First-principles data

Compound, Symmetry, Theory, Result
Rb4Pd2O(AsO4)2 (100) surface, "P42/m, no. 84", r²SCAN+rVV10, ionization energy 3.41 eV
Ga3S4, "P1, no. 1", r²SCAN+rVV10, formation energy -0.77 eV per atom